First-principles data

Q: What does transition-state theory on optB88-vdW//r²SCAN+rVV10 give for the reaction H2 → H* + H* (on the surface's metal atoms) on TiN (100), bare (in-plane cell area 1.16 nm², pressure of the gas 10 Pa) (remark: r2SCAN+rVV10 missed its lab check on barriers)?
A: The Arrhenius activation energy of the reaction from the adsorbed state (250 °C) is 1.14 eV, the log10 of the rate constant of the reaction from the adsorbed state in s⁻¹ (250 °C) is 1.3, the log10 of the reverse rate constant in s⁻¹ (250 °C) is 7.7 and the log10 of the reaction probability per collision (250 °C) is -12.5.

Q: What does transition-state theory on rev-vdW-DF2//r²SCAN+rVV10 give for the reaction [C4H10O3P]H* + Hf(NEtMe)4 → [C4H10O3P]Hf(NEtMe)3* + HNEtMe (Hf(NEtMe)4 = tetrakis(ethylmethylamido)hafnium) at a full inhibitor layer of butylphosphonic acid (bound by BuPO3H2 → PC4H10O3* + ½ H2; 5.4 per nm²) on clean tungsten (110) surface (in-plane cell area 1.48 nm², pressure of the gas 10 Pa) (remark: not checked against measurements; from a constrained structure, not a true saddle; with estimated vibrations)?
A: The Arrhenius activation energy of the reaction from the adsorbed state (250 °C) is 6.03 eV, the log10 of the rate constant of the reaction from the adsorbed state in s⁻¹ (250 °C) is -48.7 and the log10 of the reaction probability per collision (250 °C) is -64.2.

Task: estimate the transition-state theory on HSE06-D3(BJ)//r²SCAN+rVV10 result for the reaction N-H* + SiH2I2 → N-SiH2I* + HI on amorphous Si3N4 with 4.3 NH2 and 4.3 NH per nm² (1.16 nm² cell, gas at 10 Pa) (remark: r2SCAN+rVV10 missed its lab check on sticking probabilities; its edge-sharing tetrahedra may be unusually reactive; one patch of a glass that a learned potential made; the adsorbed molecule has a nearly broken bond; the slab has a lower form).
Answer: Arrhenius activation energy of the reaction from the adsorbed state (250 °C) 0.44 eV and log10 of the rate constant of the reaction from the adsorbed state in s⁻¹ (250 °C) 7.5

Task: estimate the transition-state theory on r²SCAN+rVV10 result for the reaction O-H* + Ru(tmm)(CO)3 → O-Ru(CO)3(tmm·H)* (Ru(tmm)(CO)3 = tricarbonyl(trimethylenemethane)ruthenium) at a full inhibitor layer of (dimethylamino)trimethylsilane (bound by SiMe3(NMe2) + H* → SiC3H9* + C2H7N; 2.8 per nm²) on Cu2O(100) with 5.6 bridging OH per nm² (a model of copper's native oxide) (1.43 nm² cell, gas at 10 Pa) (remark: not checked against measurements; from a constrained structure, not a true saddle; with estimated vibrations).
Answer: Arrhenius activation energy of the reaction from the adsorbed state (250 °C) 3.68 eV, log10 of the prefactor of the reaction from the adsorbed state in s⁻¹ (250 °C) 12.9, log10 of the rate constant of the reaction from the adsorbed state in s⁻¹ (250 °C) -22.6 and log10 of the reaction probability per collision (250 °C) -38.0

Q: What does transition-state theory on optB88-vdW//r²SCAN+rVV10 give for the reaction [C2H3O2]* + Hf(NMe2)4 → NMe2* + [C2H3O2]Hf(NMe2)3* (Hf(NMe2)4 = tetrakis(dimethylamido)hafnium) at a full inhibitor layer of acetic acid (bound by AcOH + OH* → C2H3O2* + H2O; 3.8 per nm²) on disordered RuO2 adlayer on Ru(0001) with surface OH coverage of 3.8 per nm² (model of native RuOx on Ru) (in-plane cell area 1.57 nm², pressure of the gas 10 Pa) (remark: not checked against measurements; from a constrained structure, not a true saddle; its electronic state is in doubt; one patch of a glass that a learned potential made; other bonds change too; with estimated vibrations)?
A: The Arrhenius activation energy of the reaction from the adsorbed state (250 °C) is 0.23 eV, the log10 of the rate constant of the reaction from the adsorbed state in s⁻¹ (250 °C) is 10.9, the log10 of the reverse rate constant in s⁻¹ (250 °C) is 8.4 and the log10 of the forward rate per site in s⁻¹, ignoring the reverse reaction (250 °C) is 4.1.

Task: estimate the transition-state theory on optB88-vdW//r²SCAN+rVV10 result for the reaction O-H* + Ru(EtCp)2 → O-Ru(EtCp)* + EtCpH (Ru(EtCp)2 = bis(ethylcyclopentadienyl)ruthenium) at a full inhibitor layer of methanesulfonic acid (bound by MeSO3H + OH* → CH3SO3* + H2O; 3.4 per nm²), less one molecule per cell, on amorphous SiO2 surface with an OH density of 4.1 nm⁻² (in-plane cell area 1.45 nm², pressure of the gas 10 Pa) (remark: not checked against measurements; from a constrained structure, not a true saddle; one patch of a glass that a learned potential made; the slab has a lower form; with estimated vibrations).
Answer: Arrhenius activation energy of the reaction from the adsorbed state (250 °C) 2.80 eV, log10 of the rate constant of the reaction from the adsorbed state in s⁻¹ (250 °C) -15.9, log10 of the reverse rate constant in s⁻¹ (250 °C) 3.1 and log10 of the reaction probability per collision (250 °C) -24.1

Task: estimate the transition-state theory on optB88-vdW//r²SCAN+rVV10 result for the reaction [C5H7O2]* + Mo(PhEt)2 → [C5H7O2]Mo(PhEt)* + PhEt (Mo(PhEt)2 = bis(ethylbenzene)molybdenum) at a full inhibitor layer of acetylacetone (enol) (bound by Hacac + OH* → C5H7O2* + H2O; 3.6 per nm²), less one molecule per cell, on amorphous Al2O3 surface with an OH density of 7.2 nm⁻² (in-plane cell area 1.11 nm², pressure of the gas 10 Pa) (remark: not checked against measurements; a lower path may exist; crowded by its periodic images; from a constrained structure, not a true saddle; one patch of a glass that a learned potential made; the slab has a lower form; with estimated vibrations).
Answer: Arrhenius activation energy of the reaction from the adsorbed state (250 °C) 2.80 eV and log10 of the rate constant of the reaction from the adsorbed state in s⁻¹ (250 °C) -14.7

Q: What does transition-state theory on r²SCAN+rVV10 give for the reaction HfCl4 → HfCl3* + Cl* at a full inhibitor layer of 1,2,4-triazole (bound by triazole → C2H2N3* + ½ H2; 5.4 per nm²) on bare Cu(111) (1.48 nm² cell, gas at 10 Pa) (remark: not checked against measurements; from a constrained structure, not a true saddle; the inhibitors move aside, over an unknown barrier; with estimated vibrations)?
A: The Arrhenius activation energy of the reaction from the adsorbed state (250 °C) is 0.33 eV, the log10 of the prefactor of the reaction from the adsorbed state in s⁻¹ (250 °C) is 13.1, the log10 of the rate constant of the reaction from the adsorbed state in s⁻¹ (250 °C) is 10.0, the log10 of the reverse rate constant in s⁻¹ (250 °C) is 7.1 and the log10 of the forward rate per site in s⁻¹, ignoring the reverse reaction (250 °C) is 4.1.

Task: estimate the transition-state theory on optB88-vdW//r²SCAN+rVV10 result for the reaction acetone → C3H5O* + H* (by C-H scission) on clean ruthenium (0001) surface (in-plane cell area 1.01 nm², pressure of the gas 10 Pa) (remark: r2SCAN+rVV10 missed its lab check on sticking probabilities).
Answer: Arrhenius activation energy of the reaction from the adsorbed state (250 °C) 0.40 eV, log10 of the rate constant of the reaction from the adsorbed state in s⁻¹ (250 °C) 9.1, log10 of the reverse rate constant in s⁻¹ (250 °C) 3.9 and log10 of the reaction probability per collision (250 °C) -0.2

Q: What does transition-state theory on rev-vdW-DF2//r²SCAN+rVV10 give for the reaction MoCl4* + H2 → MoHCl3* + HCl on hydroxylated monoclinic ZrO2(-111), with 4.5 bridging OH per nm², carrying the product of MoCl5 → MoCl4* + Cl* (1.33 nm² cell, gas at 10 Pa) (remark: not checked against measurements; an unconfirmed saddle; the precursor's own reaction is doubtful; the reference surface relaxed to a lower form; with estimated vibrations)?
A: The Arrhenius activation energy of the reaction from the adsorbed state (250 °C) is 1.38 eV, the log10 of the rate constant of the reaction from the adsorbed state in s⁻¹ (250 °C) is -0.9 and the log10 of the reaction probability per collision (250 °C) is -15.2.

Q: What does transition-state theory on optB88-vdW//r²SCAN+rVV10 give for the reaction O-H* + HfCp(NMe2)3 → O-Hf(C5H5)(NMe2)2* + HNMe2 (HfCp(NMe2)3 = (cyclopentadienyl)tris(dimethylamido)hafnium) at a full inhibitor layer of 2,2,6,6-tetramethyl-3,5-heptanedione (enol) (bound by Hthd + OH* → C11H19O2* + H2O; 1.7 per nm²), less one molecule per cell, on amorphous HfO2 surface with an OH density of 6.7 nm⁻² (in-plane cell area 1.19 nm², pressure of the gas 10 Pa) (remark: not checked against measurements; one patch of a glass that a learned potential made; with estimated vibrations)?
A: The Arrhenius activation energy of the reaction from the adsorbed state (250 °C) is 0.28 eV, the log10 of the rate constant of the reaction from the adsorbed state in s⁻¹ (250 °C) is 8.3, the log10 of the reverse rate constant in s⁻¹ (250 °C) is 10.3 and the log10 of the reaction probability per collision (250 °C) is 0.0.

Q: What does transition-state theory on HSE06-D3(BJ)//r²SCAN+rVV10 give for the reaction Si-H* + Ru(C6H6)(chd) → Si-Ru(C6H6)(chd·H)* (Ru(C6H6)(chd) = (benzene)(1,3-cyclohexadiene)ruthenium) on dimerized Si(100)-(2×1) surface saturated with one H atom per dimer atom (in-plane cell area 1.18 nm², pressure of the gas 10 Pa) (remark: r2SCAN+rVV10 missed its lab check on sticking probabilities; a lower path may exist; with estimated vibrations)?
A: The Arrhenius activation energy of the reaction from the adsorbed state (250 °C) is 1.31 eV, the log10 of the rate constant of the reaction from the adsorbed state in s⁻¹ (250 °C) is -0.3, the log10 of the reverse rate constant in s⁻¹ (250 °C) is 1.0 and the log10 of the forward rate per site in s⁻¹, ignoring the reverse reaction (250 °C) is -7.6.